We ran HSE06 on TiMoCN (P-3m1) and found that its net magnetic moment is 0.23 μB per atom.
When Al2SSe2 (I41md) is calculated with PET-OMat-S (machine-learned potential), the volume is 28.1 Å³ per atom.
When a sheet of GeP (two layers, parallel, P over a deeper P) is calculated with HSE06+D3, the electron affinity is 4.18 eV.
When Zn4S2SeTe (I-4) is calculated with r2SCAN, the volume is 22.4 Å³ per atom.